Computed values

## In4GaAl3Sb8 in R3m, Si substituting for In (site 1 of 2), 1 in 8
DFT (LDA) results
remark: doubtful: it includes the strain energy of another functional's geometry
substitution energy: 1.17 eV

## L12 Rh3Ti, magnesium dopant on a rhodium site (Mg_Rh), 1 out of 24
DFT-PBEsol results
substitution energy: 0.55 eV

## strontium orthostannate in #138, titanium dopant on a tin site (Ti_Sn), 1 out of 4
SevenNet-l3i5 (machine-learned potential) results
substitution energy: -4.49 eV

## ordered Hf0.5Zr0.25Ti0.25Se2, sulfur dopant on a selenium site (S_Se) (site 2 of 4) in a sheet, 1 out of 16
DFT (LDA) results
remark: doubtful: it includes the strain energy of another functional's geometry
substitution energy: -0.59 eV

## Cu4PdNb in #216, manganese dopant on a niobium site (Mn_Nb), 1 out of 4
hybrid DFT (HSE06) results
remark: doubtful: it includes the strain energy of another functional's geometry
substitution energy: -0.68 eV

## Bi4PdRh in #123, cadmium dopant on a bismuth site (Cd_Bi), 1 out of 16
r2SCAN+rVV10+SOC results
remark: doubtful: it includes the strain energy of another functional's geometry
substitution energy: 0.10 eV

## tetragonal yttrium dicarbide in #139, hafnium dopant on an yttrium site (Hf_Y), 1 out of 8
DFT-PBEsol results
substitution energy: 0.85 eV

## InY3N2 in #194, titanium dopant on an yttrium site (Ti_Y) (3-fold site), 1 out of 18
PET-MAD-S 1.6 (machine-learned potential) results
substitution energy: 0.72 eV

## SnZnCu2SSe3 in #1, bromine dopant on a sulfur site (Br_S), 1 out of 4
DFT (r2SCAN) results
remark: doubtful
substitution energy: 0.73 eV

## ordered CdGe0.5Si0.5P2 in #82, sulfur dopant on a phosphorus site (S_P), 1 out of 20
hybrid DFT (HSE06) results
remark: doubtful: it includes the strain energy of another functional's geometry
substitution energy: 0.57 eV

## ZnNi4Y2As3 in #21, gold dopant on a nickel site (Au_Ni) (site 2 of 3), 1 out of 12
MACE-MPA-0 (machine-learned potential) results
substitution energy: 0.93 eV

## Sn2In3AuNi6 in #25, silicon dopant on a tin site (Si_Sn) (site 1 of 2), 1 out of 4
DFT (r2SCAN) results
substitution energy: 0.07 eV